Formula; Space group; Method; Result
Sr8AgN2; C2/m; r2SCAN+rVV10; "Ag 4d electron count per atom (filled states) 9.9; band center ε_4d − E_F of occupied Ag states -5.32 eV; N 2p electron count per atom (filled states) 4.9; band center ε_2p − E_F of occupied N states -2.05 eV"
YScPt₆; P4/mmm; r2SCAN; "plasma frequency ω_p 4.49 eV; square root of the mean-square Fermi velocity 4.06 ×10⁵ m/s; figure of merit ρ_0λ 11.2 ×10⁻¹⁶ Ω m²; minimum unscreened plasma frequency 4.05 eV; maximum plasma frequency 4.69 eV; ρ × λ (best axis) 10.5 ×10⁻¹⁶ Ω m²"
SrMg₄Sn₂; P4₂/mnm; r2SCAN; "average QTAIM charge of Sr 1.38 e; average QTAIM charge of Mg 1.13 e; average QTAIM charge of Sn -2.94 e"
Ag₄O₃; C2/c; r2SCAN; heat of formation -0.14 eV/atom
RbTi₂OSe₂; P4/mmm; r2SCAN; volume 21.4 A^3/atom
LiSb₄F₁₃; I4̄; HSE06; "computed smallest direct band-gap energy E_g,dir 6.21 eV; computed band gap including spin-orbit coupling 6.02 eV; computed spin-orbit-corrected direct band-gap energy 6.15 eV"
Zr₃Al; I4/mmm; r2SCAN; "bare Drude plasma energy 3.80 eV; lowest principal unscreened plasma frequency 2.69 eV; lowest-energy plasmon 15.80 eV; −ε′/ε″ (633 nm) 0.02; solar energy absorption of an opaque layer 38 %; visible light transmission (VLT) through a 10 nm film 19 %"
Ti₂MnCu; P4/mmm; r2SCAN; volume 14.4 A^3/atom